1. InSb3Te6 (space group Cm): PBE+D3(BJ) lattice constant c 19.67 angstrom, crystal density 6.672 g/cc, mean distance to the closest neighbouring atom 3.003 angstrom, In–neighbour distance averaged over the 6 closest atoms 3.010 angstrom
2. MoSiC2 (space group P-4m2), B_C, 25% B doping: r2SCAN lattice constant c 4.759 angstrom, avg. dopant–NN distance (4 neighbors) 2.095 angstrom, change in average atomic volume 3.711 %
3. tellurantimony (antimony telluride), Bi_Te (3-fold site), 1 in every 21 substituted: r2SCAN+D3(BJ) (remark: doubtful: the k-mesh, or the interpolation on it, may be too coarse) lattice constant c 30.97 angstrom
4. t-selenium, P_Se, 1 in every 27 substituted: PBE (remark: doubtful: the k-mesh, or the interpolation on it, may be too coarse) lattice constant c 5.047 angstrom, change in average atomic volume -3.752 %
5. ZnCdGeSiO6 (space group R3): PBE (remark: doubtful) lattice constant c 14.76 angstrom, Zn–neighbour distance averaged over the 3 closest atoms 1.987 angstrom
6. 1T-SnSSe, P_Se, 25% P doping, +0.75% biaxial strain in the (0001) plane: PBE+D3(BJ) lattice constant c 5.459 angstrom, avg. dopant–NN distance (3 neighbors) 2.597 angstrom, change in average atomic volume -6.975 %
7. t-zirconia, P_O, 1 in every 16 substituted: LDA lattice constant c 5.207 angstrom, avg. dopant–NN distance (10 neighbors) 2.638 angstrom, change in average atomic volume 7.664 %
8. CoSO (space group P3m1): rev-vdW-DF2 (remark: doubtful) lattice constant c 4.507 angstrom